Computed values

Within optB88-vdW//rev-vdW-DF2, AlCl3 on NiAl(110) (Al/Ni termination) precovered by N,N′-diisopropylacetamidinate at 1.2 per nm² (1.64 nm² cell, iPr-amd: N,N'-diisopropylacetamidinate) (remark: the same calculation in rev-vdW-DF2 missed its lab check on clean surfaces) is found to have a ΔE_ads (negative for stable adsorption) of -1.61 eV. atomic Cl adsorbed on Ru/Si-terminated CsCl-type RuSi(110) precovered with 6.2 CO per nm² (0.97 nm² surface supercell) was studied in r2SCAN+rVV10//rev-vdW-DF2 (remark: the same calculation in rev-vdW-DF2 missed its lab check on clean surfaces; the surface itself rearranges), where its ΔE_ads (negative for stable adsorption) equals -3.03 eV and its ΔE_ads relative to the clean surface (positive = weaker adsorption) equals 0.03 eV.